At the DFT-PBE level, WPb2 [P6422] shows an enthalpy of formation of 1.1 eV atom⁻¹.
According to MACE-MPA-0 (machine-learned potential), ScY$_2$AlO$_6$ [P-6m2, No. 187] has an enthalpy of formation of -3.5 eV atom⁻¹.
According to WC, In$_4$NSb$_3$ [P-4m2, No. 115] has an enthalpy of formation of 0.1 eV atom⁻¹.
At the MS2 level, ordered W$_{0.5}$Mo$_{0.5}$Se$_{0.5}$Te$_{1.5}$ [P3m1, No. 156] (remark: doubtful: it includes the strain energy of another functional's geometry) shows an enthalpy of formation of -0.3 eV atom⁻¹.
According to DFT (LDA), PtCo$_3$Ti$_2$Si$_2$ [Pm, No. 6] (remark: doubtful: it includes the strain energy of another functional's geometry) has an enthalpy of formation of -0.5 eV atom⁻¹.
According to DFT (r2SCAN), YTaFe$_4$ [P-6m2, No. 187] (spin-polarized, FM) (remark: doubtful: it includes the strain energy of another functional's geometry) has an enthalpy of formation of 0.0 eV atom⁻¹.
At the PET-OMAD-S (machine-learned potential) level, BaBC$_7$ [Amm2, No. 38] shows an enthalpy of formation of -0.2 eV atom⁻¹.
According to DFT (r2SCAN), ordered Ge$_{0.5}$Si$_2$Sn$_{0.5}$C$_2$ [P3m1, No. 156] has an enthalpy of formation of 0.2 eV atom⁻¹.